Simulation summary

We ran collision-limit rate theory on r²SCAN-D4//ωB97X-D3(BJ) on the ligand-exchange pathway from HfH2Cl2 + BH3 to HfH3Cl + BH2Cl in the gas phase (remark: not checked against measurements; no saddle was found, and the real rate may be far lower; the pair may be trapped as a complex) and found that its log10 rate constant (upper bound, cm3 molecule-1 s-1, 100 °C, high-P limit) is -26.0, its log10 rate constant (upper bound, cm3 molecule-1 s-1, 200 °C, high-P limit) is -22.3, its log10 rate constant (upper bound, cm3 molecule-1 s-1, 300 °C, high-P limit) is -19.9 and its log10 rate constant (upper bound, cm3 molecule-1 s-1, 400 °C, high-P limit) is -18.2.
When the gas-phase ligand exchange AlH2Cl + BH3 → AlH3 + BH2Cl is calculated with collision-limit rate theory on PBE0-D3(BJ)//ωB97X-D3(BJ) (remark: not checked against measurements; no saddle was found, and the real rate may be far lower; the pair may be trapped as a complex), the log10 rate constant (upper bound, cm3 molecule-1 s-1, 100 °C, high-P limit) is -17.7, the log10 rate constant (upper bound, cm3 molecule-1 s-1, 200 °C, high-P limit) is -15.9, the log10 rate constant (upper bound, cm3 molecule-1 s-1, 300 °C, high-P limit) is -14.7 and the log10 rate constant (upper bound, cm3 molecule-1 s-1, 400 °C, high-P limit) is -13.8.
We ran collision theory for hard spheres 5 Å across on gas-phase abstraction from SiH3N(CH3)2 by atomic fluorine to form SiH3N(CH2)(CH3) and HF (remark: not checked against measurements; no saddle was found, and the real rate may be far lower) and found that its log10 rate constant (upper bound, cm3 molecule-1 s-1, 100 °C, high-P limit) is -9.2, its log10 rate constant (upper bound, cm3 molecule-1 s-1, 200 °C, high-P limit) is -9.2, its log10 rate constant (upper bound, cm3 molecule-1 s-1, 300 °C, high-P limit) is -9.2 and its log10 rate constant (upper bound, cm3 molecule-1 s-1, 400 °C, high-P limit) is -9.1.
When the gas-phase ligand exchange SnCl2 + SiH3N(CH3)2 → Sn(N(CH3)2)Cl + SiH3Cl is calculated with collision-limit rate theory on CCSD(T)//ωB97X-D3(BJ) (remark: not checked against measurements; no saddle was found, and the real rate may be far lower), the log10 rate constant (upper bound, cm3 molecule-1 s-1, 100 °C, high-P limit) is -13.4, the log10 rate constant (upper bound, cm3 molecule-1 s-1, 200 °C, high-P limit) is -12.7, the log10 rate constant (upper bound, cm3 molecule-1 s-1, 300 °C, high-P limit) is -12.3 and the log10 rate constant (upper bound, cm3 molecule-1 s-1, 400 °C, high-P limit) is -11.9.
When the ligand-exchange pathway from TaH3F2 + BH3 to TaH4F + BH2F in the gas phase is calculated with collision-limit rate theory on PBE0-D3(BJ)//ωB97X-D3(BJ) (remark: not checked against measurements; no saddle was found, and the real rate may be far lower; the pair may be trapped as a complex), the log10 rate constant (upper bound, cm3 molecule-1 s-1, 100 °C, high-P limit) is -19.4, the log10 rate constant (upper bound, cm3 molecule-1 s-1, 200 °C, high-P limit) is -16.9, the log10 rate constant (upper bound, cm3 molecule-1 s-1, 300 °C, high-P limit) is -15.3 and the log10 rate constant (upper bound, cm3 molecule-1 s-1, 400 °C, high-P limit) is -14.1.
We ran collision theory for hard spheres 5 Å across on RhCl(PF3) + GeH4 → RhH(GeH3)Cl(PF3) (gas phase, oxidative addition) (remark: not checked against measurements; no saddle was found, and the real rate may be far lower; needs a change of spin, so may be far slower; another path, which needs no crossing of spins, may set the rate; may be far slower at low pressure) and found that its upper bound on log10(k∞/cm³ molecule⁻¹ s⁻¹) on the singlet surface at 100 °C is -9.5, its upper bound on log10(k∞/cm³ molecule⁻¹ s⁻¹) on the singlet surface at 200 °C is -9.5, its upper bound on log10(k∞/cm³ molecule⁻¹ s⁻¹) on the singlet surface at 300 °C is -9.4 and its upper bound on log10(k∞/cm³ molecule⁻¹ s⁻¹) on the singlet surface at 400 °C is -9.4.
When gas-phase abstraction from Ga(C2H5)3 by atomic fluorine to form Ga(C2H4)(C2H5)2 and HF is calculated with collision theory for hard spheres 5 Å across (remark: not checked against measurements; no saddle was found, and the real rate may be far lower; one step's saddle wasn't found in DFT; the pair may be trapped as a complex), the log10 rate constant (upper bound, cm3 molecule-1 s-1, 100 °C, high-P limit) is -9.3, the log10 rate constant (upper bound, cm3 molecule-1 s-1, 200 °C, high-P limit) is -9.2, the log10 rate constant (upper bound, cm3 molecule-1 s-1, 300 °C, high-P limit) is -9.2 and the log10 rate constant (upper bound, cm3 molecule-1 s-1, 400 °C, high-P limit) is -9.1.
When the gas-phase reaction Rh(CH3O)Cl2 + CH3OH → Rh(CH3O)2Cl + HCl is calculated with collision-limit rate theory on PBE0-D3(BJ)//ωB97X-D3(BJ) (remark: the same calculation in ωB97M-V missed its lab check on rates; no saddle was found, and the real rate may be far lower), the log10 rate constant (upper bound, cm3 molecule-1 s-1, 100 °C, high-P limit) is -14.9, the log10 rate constant (upper bound, cm3 molecule-1 s-1, 200 °C, high-P limit) is -14.0, the log10 rate constant (upper bound, cm3 molecule-1 s-1, 300 °C, high-P limit) is -13.3 and the log10 rate constant (upper bound, cm3 molecule-1 s-1, 400 °C, high-P limit) is -12.9.